DFT results

Compound; Symmetry; measured; Method; Bulk modulus [GPa]
Au3Pd5; Cmmm, orthorhombic; -; r²SCAN; 173
Bi3Pt2Se; P-3m1, trigonal; -; r2SCAN+rVV10; 60
CuSc3Ge3; C2/m, monoclinic; -; r2SCAN+rVV10; 105
Sc5SbTe5; C2/m, monoclinic; -; r2SCAN+rVV10; 58
AlLa2Ge2; Immm, orthorhombic; -; r2SCAN+rVV10; 72
Ga3Ti; Pm-3m, cubic; -; r²SCAN; 105
Cu8AuB7C32N32; P-42m, tetragonal; -; r²SCAN; 57
Ir6DyB4; P6/mmm, hexagonal; -; r²SCAN; 254
Mg3Ir3Si8; F-43m; -; r²SCAN; 139
Ca8P5Se; I-4; -; r2SCAN+rVV10; 54
GaCu2Se3; Cc, monoclinic; -; r2SCAN+rVV10; 75
beta-tellurium dioxide; Pbca, orthorhombic; bulk modulus = 51.3 GPa (orthorhombic); r2SCAN+D4; 35